Calculated properties

self-consistent HSE06 on r2SCAN+rVV10 geometries predicts that a wurtzite Al$_{0.67}$Sc$_{0.33}$N(0001) film sandwiched between C-terminated TaC(111) electrodes under short-circuit conditions (8 cation planes thick, ordered alloy with zigzag chains of the rarer cation, rock-salt TaC strained to fit the film, abrupt single-domain model) (remark: the same calculation in HSE06 missed its lab check; a hybrid is unreliable in the metal) has an electron barrier height for polarization directed away from the interface of 2.37 eV, an electron barrier height for polarization directed toward the interface of 2.78 eV, a Φ$_p$ (P pointing away from the interface) of 1.92 eV and a p-type SBH (polarization into the interface) of 1.51 eV. TASK on r2SCAN+rVV10 geometries gives ferroelectric t-PbTiO$_3$(001) (P4mm) between (001)-oriented iridium plates with no voltage across them (17 cation planes thick, ending in PbO, fcc Ir strained to fit the film, abrupt single-domain model) (remark: the same calculation in HSE06 missed its lab check) an electron barrier height for polarization directed away from the interface of 1.03 eV, an electron barrier height for polarization directed toward the interface of 1.19 eV, a Φ$_p$ (P pointing away from the interface) of 1.54 eV and a p-type SBH (polarization into the interface) of 1.37 eV.